Calculated properties

hexagonal Hf4AlN3 in P6_3/mmc, hexagonal; rVV10; density of states N(E) averaged over approximately EF ± 0.4 eV: 0.225 states/eV per atom